Calculated properties

r²SCAN+rVV10 gives P21212 As2SO6(001) on P42/mnm SnO2(101) an ideal work of separation of 0.707 J m-2, a closest atomic contact across the interface of 1.93 angstrom and an interface dipole of 0.174 eV. r²SCAN+rVV10 with HSE06 band edges gives Ca₃SnO(110) (Pm3̄m) grown on BAs(110) (F4̄3m) a valence band offset ΔEv (positive if lower in the substrate) of 1.13 eV and a conduction band offset ΔEc (positive if lower in the substrate) of -0.379 eV.